Computed values

GaPO$_{4}$ (space group I$\bar{4}$)
functional: PBE
E$_{form}$: -2.10 eV/atom
measured: GaPO4 (trigonal, P3121): formation enthalpy = -1413 kJ/mol, or -2.441 eV/atom

NaAlTe$_{2}$ (space group I4/mcm)
functional: PBE
E$_{form}$: -0.68 eV/atom

H$_{3}$Cl$_{3}$O$_{2}$ (space group Cm)
functional: rev-vdW-DF2
E$_{form}$: -0.56 eV/atom

Mg$_{3}$V$_{2}$O$_{5}$ (space group P2$_{1}$/m)
functional: r2SCAN
E$_{form}$: -2.67 eV/atom

In$_{2}$S$_{3}$ (space group Pmmn)
functional: PBE
E$_{form}$: -0.51 eV/atom
measured: In2S3 (I41/amd): formation enthalpy = -355.6 kJ/mol, or -0.7371 eV/atom (298 K)

K$_{2}$Ti$_{3}$F$_{11}$ (space group Amm2)
functional: r2SCAN+U
E$_{form}$: -3.53 eV/atom

YFe$_{2}$Co$_{2}$ (space group I4/mmm)
functional: PBE
E$_{form}$: -0.08 eV/atom

AgPbOBr (space group P4/nmm)
functional: r2SCAN+rVV10
E$_{form}$: -0.78 eV/atom

KBCl$_{4}$ (space group I4$_{1}$/a)
functional: PBE
E$_{form}$: -1.34 eV/atom

BaPd$_{2}$Sb$_{2}$ (space group I4/mmm), without spin polarization
functional: r2SCAN
E$_{form}$: -0.86 eV/atom

Cu$_{2}$MoTe$_{4}$ (space group I$\bar{4}$2m)
functional: r2SCAN+rVV10
E$_{form}$: -0.12 eV/atom

Zr$_{5}$Ir$_{3}$ (space group P6$_{3}$/mcm)
functional: r2SCAN
E$_{form}$: -0.81 eV/atom

Cs$_{10}$Cu$_{9}$Br$_{6}$Cl$_{14}$ (space group P$\bar{1}$)
functional: r2SCAN
E$_{form}$: -1.40 eV/atom

Li3PtH6 (space group R-3c)
functional: r2SCAN
E$_{form}$: -0.35 eV/atom

K$_{4}$Nb$_{4}$V$_{2}$O$_{17}$ (space group P$\bar{3}$m1)
functional: r2SCAN+rVV10
E$_{form}$: -2.73 eV/atom

Cs$_{2}$CuSb (space group Cmcm)
functional: r2SCAN+rVV10
E$_{form}$: -0.42 eV/atom

TlCuZrSe$_{3}$ (space group Cmcm)
functional: r2SCAN
E$_{form}$: -1.03 eV/atom

Ba$_{2}$Mg$_{2}$TiN$_{4}$ (space group P4$_{2}$/mcm)
functional: r2SCAN+rVV10
E$_{form}$: -1.04 eV/atom

Y5Zr3Ni16As12 (space group P-62m)
functional: r2SCAN
E$_{form}$: -0.89 eV/atom

LiCrH$_{2}$ (space group C2/m)
functional: r2SCAN
E$_{form}$: -0.14 eV/atom

Y$_{2}$Mg$_{4}$Ga$_{2}$Si (space group Amm2)
functional: r2SCAN
E$_{form}$: -0.43 eV/atom

Pb2ZnTiO5 (space group I4mm)
functional: vdW-DF-cx
E$_{form}$: -1.84 eV/atom

NaCuNiF$_{6}$ (space group R3)
functional: r2SCAN
E$_{form}$: -2.20 eV/atom

LiPO$_{3}$ (space group Pbcn)
functional: r2SCAN
E$_{form}$: -2.46 eV/atom
measured: LiPO3 (monoclinic, P2/c): formation enthalpy = -1254.8 kJ/mol (298 K)

Ni$_{4}$As$_{3}$Se$_{5}$ (space group R3)
functional: r2SCAN
E$_{form}$: -0.30 eV/atom

Sr$_{2}$CoO$_{3}$Cl (space group P2/c)
functional: r2SCAN+U
E$_{form}$: -2.43 eV/atom

FeNiBe2Si (space group I4mm)
functional: r2SCAN
E$_{form}$: -0.26 eV/atom

Cs2TlBr3 (space group P-3m1)
functional: PBE
E$_{form}$: -1.44 eV/atom

Cs$_{2}$OsO$_{4}$ (space group P$\bar{6}$2m)
functional: r2SCAN
E$_{form}$: -1.54 eV/atom

Be$_{2}$InF$_{7}$ (space group C2/m)
functional: r2SCAN
E$_{form}$: -3.18 eV/atom

MgSbO$_{2}$Cl (space group P2$_{1}$/c), without spin polarization
functional: r2SCAN
E$_{form}$: -1.96 eV/atom

KSr$_{2}$Cl$_{5}$ (space group I4/mcm)
functional: r2SCAN+rVV10
E$_{form}$: -2.74 eV/atom